the reaction cyclo[CH2CH2CH2CHCHCH]* → chd* + H* on Ru(10-11), chd: 1,3-cyclohexadiene by r2SCAN+rVV10//rev-vdW-DF2 (remark: not checked against measurements) → reaction energy (each species adsorbed separately) -0.61 eV
Al₇InN₈ (space group #8), Ru interstitial, ordered alloy, at μ_Ru = -0.97 eV with the elemental reference set to zero by r2SCAN with HSE06 band edges (remark: a lower state may be missing; an unsure finite-size correction; not converged with the cell's size; not checked against measurements) → formation energy with Fermi level at valence band top (charge +4) 2.06 eV, formation energy with Fermi level at valence band top (charge +3) 1.69 eV, formation energy with Fermi level at valence band top (charge +2) 2.36 eV, formation energy with Fermi level in mid gap 6.89 eV
amorphous Si3N4 with 4.3 NH2 and 4.3 NH per nm², carrying the product of N-H* + Ru(EtCp)2 → N-Ru(EtCp)* + EtCpH, reaction Ru(EtCp)* + H2 → RuH* + EtCpH, 10 Pa gas pressure, 1.16 nm² cell by transition-state theory on rev-vdW-DF2//r2SCAN+rVV10 (remark: not checked against measurements; a structure isn't fully relaxed; its edge-sharing tetrahedra may be unusually reactive; one patch of a glass that a learned potential made; the precursor's own reaction is doubtful; the product can fall back, so it assumes a further step that takes 1 s; the slab has a lower form; with estimated vibrations) → log10 of the net rate per site in s⁻¹, ignoring competing reactions (150 °C) -19.3, log10 of the net rate per site in s⁻¹, ignoring competing reactions (250 °C) -17.8, log10 of the net rate per site in s⁻¹, ignoring competing reactions (350 °C) -16.8, log10 of the net rate per site in s⁻¹, ignoring competing reactions (450 °C) -14.7
methyl-functionalized amorphous SiO₂ (model of SiOCH) with 2.8 Si-CH₃/nm² and 1.4 OH/nm², tricarbonyl(trimethylenemethane)ruthenium adsorbed on a full inhibitor layer of pivalic acid (bound by tBuCOOH + OH* → C5H9O2* + H2O; 0.7 per nm²), 10 Pa gas pressure, 1.45 nm² cell by transition-state theory on HSE06-D3(BJ)//r2SCAN+rVV10 (remark: not checked against measurements; one patch of a glass that a learned potential made; the slab may have a lower form; with estimated vibrations) → log10 of the equilibrium fractional coverage by the intact molecule, ignoring reactions (250 °C) -8.4